Simulation summary

| Formula | Space group | System | Method | Remark | Highest phonon wavenumber at q = 0 (without LO–TO splitting) [cm^-1] |
|---|---|---|---|---|---|
| ZrMg2O4 | Imma | - | PET-OMAD-S (machine-learned potential) | without LO-TO splitting | 653 |
| LuCdNO | Pmma | in the MgLuNO lattice | PBEsol | without LO-TO splitting | 614 |
| WNbSSe3 | P3m1 | under biaxial strain of -0.8% in the (0001) plane | rVV10 | without LO-TO splitting | 368 |
| Al4NPAs2 | P-4m2 | - | PBEsol | without LO-TO splitting | 502 |